Calculated properties

Compound & System & Theory & Remark & Result \\
\hline
N_O with added F near the a-SiO2/a-InGaZnO4 interface & 6.5 Å into the amorphous InGaZnO4 from interface 1 & DFT (r2SCAN) & one site in one model; one charge is only metastable; the glass itself may hold the carrier; includes a wider rearrangement of the stack; an unsure charge correction; the same calculation in HSE06 missed its lab check & +6/+4 CTL referenced to the VBM of amorphous InGaZnO4 -0.73 eV; +3/+2 CTL referenced to the VBM of amorphous InGaZnO4 1.75 eV \\
an O vacancy with 2 N in place of 2 O beside it near the interface of amorphous Al2O3 on amorphous InGaZnO4 & 0.6 Å into the amorphous Al2O3 from interface 1 & hybrid DFT (HSE06) & one site in one model; involves a charge at which two N have bonded as N2 or its anion; includes a wider rearrangement of the stack; an unsure charge correction; this method missed its lab check & +6/0 CTL referenced to the VBM of amorphous InGaZnO4 2.39 eV \\
a Ga vacancy with added H near the interface of amorphous HfO2 on amorphous InGaZnO4 & 1.0 Å into the amorphous InGaZnO4 from interface 1 & HISS & one site in one model; a metastable level in HSE06; includes a wider rearrangement of the stack; an unsure charge correction; its depth differs with its charge; the same calculation in HSE06 missed its lab check & +2/+1 CTL referenced to the VBM of amorphous InGaZnO4 1.12 eV \\